Cu9Ag [P4/m, #83], (110) slab, 12.2 Å thin film by r2SCAN -> surface energy per unit area 1.82 J/m2
RhRb3Cl5F [Cm, #8] by rev-vdW-DF2 -> calculated bandgap 1.76 eV
WGaInO6 [P-421m, #113], Al-for-Ga substitution (AlGa), 1 in every 4 substituted by PBEsol -> calculated largest Eg near the Fermi energy 1.460 eV, calculated E_LUMO − E_HOMO 1.460 eV
KCsO [C2/m, #12], (001) slab, 20.3 Å thin film by HISS+SOC -> ionization potential (IP) 2.66 eV